First-principles data

Be₂MgN₂ (P3̄m1) by DD-RSH-CAM -> theoretical band gap 6.3 eV
Ti₅Tl₁₂O₁₆ (I23) by r²SCAN -> theoretical band gap 1.3 eV
LaCuTeSe (P21/c) by r2SCAN+rVV10 -> theoretical band gap 0.7 eV
BiInLi₂ (Fm3̄m) by HSE -> theoretical band gap 0.0 eV
Pt₂PdZn₂O₈ (C2/m) by HSE -> theoretical band gap 1.0 eV
TiAlGaO₅ (Amm2) by r²SCAN -> theoretical band gap 3.5 eV
Al₂BiS₄ (P4/nnc) by HSE -> theoretical band gap 3.4 eV
ThTeSe₂ (P2₁/m) by vdW-DF-cx -> theoretical band gap 0.5 eV
NbAlSr₂O₆ (Fm3̄m) by HSE -> theoretical band gap 4.5 eV
Cu₂SrSiTe₄ (I4̄2m) by DD-r2SCANH with spin-orbit coupling -> theoretical band gap 0.8 eV
AlFeNaH₆ (P4₂/mmc) by HSE -> theoretical band gap 3.0 eV
SnGeSeS (R3m) by HSE06+D3 -> theoretical band gap 0.5 eV